We ran r2SCAN+rVV10 on K₃NdTb₂Te₆ in C2/m and found that its conduction-band density-of-states effective mass is 1.3 m_e, its effective density of states at the conduction band edge at 300 K is 3.8e+19 cm^-3, its energy separation to the next conduction band is 0.23 eV, its hole effective mass is 0.53 m_e, its density of states effective mass of holes is 1.0 m_e and its NV (300 K) is 2.5e+19 cm^-3.
When Al₂CdS₂Se₂ in C2 is calculated with r²SCAN, the conduction-band density-of-states effective mass is 0.26 m_e, the effective density of states at the conduction band edge at 300 K is 3.3e+18 cm^-3, the energy separation to the next conduction band is 0.73 eV, the hole effective mass is 1.9 m_e, the density of states effective mass of holes is 2.4 m_e and the NV (300 K) is 9e+19 cm^-3.
When CeNBr in P4/nmm is calculated with r2SCAN+rVV10, the conduction-band density-of-states effective mass is 31 m_e, the effective density of states at the conduction band edge at 300 K is 4.3e+21 cm^-3, the energy separation to the next conduction band is 0.00 eV, the hole effective mass is 2.0 m_e, the density of states effective mass of holes is 8.1 m_e and the NV (300 K) is 5.8e+20 cm^-3.
When Cs3RbAu2H6 in P-3m1 is calculated with r2SCAN+rVV10, the conduction-band density-of-states effective mass is 1.9 m_e, the effective density of states at the conduction band edge at 300 K is 6.5e+19 cm^-3, the energy separation to the next conduction band is 0.21 eV, the hole effective mass is 0.86 m_e, the density of states effective mass of holes is 1.3 m_e and the NV (300 K) is 3.8e+19 cm^-3.